{"formula": "MgMn8Si10O30", "sg": "No. 1", "xc": "r²SCAN+U", "magnetisation [T]": 0.21}